Co2Si [Pnma], randomly placed Si atoms on Co sites, 12.0 per 100 lattice sites, or 18% of the Co sites, begun with parallel moments, atoms at rest, averaged over directions | r2SCAN + Kubo-Greenwood on PBEsol geometries (remark: the host has few or slow carriers, so it may be off severalfold; any ferromagnetism of this host is weak, and may not be real; a cell changed shape, which a film might not allow; this functional tends to overestimate metals' moments) | residual resistivity ρ_↑ of the spin channel parallel to the initial magnetic moments 280 μΩ·cm | spin-resolved residual resistivity for spin opposite to the starting magnetization 800 μΩ·cm
OsAl [Pm-3m], antisite disorder, long-range order parameter 0.00, where 1 is ordered and 0 random, begun with parallel moments, atoms at rest, averaged over directions | LDA + Kubo-Greenwood on PBEsol geometries (remark: not checked against measurements; run without spin, though such a defect may be magnetic; the lattice partly rebuilt itself on relaxing; a cell changed shape, which a film might not allow; relaxed without spin) | residual resistivity ρ_↑ of the spin channel parallel to the initial magnetic moments 380 μΩ·cm | spin-resolved residual resistivity for spin opposite to the starting magnetization 380 μΩ·cm
cubic Ni$_3$Al (trinickel aluminide) [#221], O atoms randomly occupying interstitial sites, defect-to-lattice-site ratio 2.9:100, initial spin moments aligned parallel, no thermal displacements, directional average | PBEsol + Kubo-Greenwood (remark: not checked against measurements; any ferromagnetism of this host is weak, and may not be real) | residual resistivity ρ_↑ of the spin channel parallel to the initial magnetic moments 260 μΩ·cm | spin-resolved residual resistivity for spin opposite to the starting magnetization 130 μΩ·cm
hexagonal Co (cobalt) [#194], B atoms randomly occupying interstitial sites, defect-to-lattice-site ratio 3.1:100, initial spin moments aligned parallel, no thermal displacements, directional average | r2SCAN + Kubo-Greenwood on PBEsol geometries (remark: not checked against measurements; functionals differ widely on it; this functional tends to overestimate metals' moments) | residual resistivity ρ_↑ of the spin channel parallel to the initial magnetic moments 20 μΩ·cm | spin-resolved residual resistivity for spin opposite to the starting magnetization 59 μΩ·cm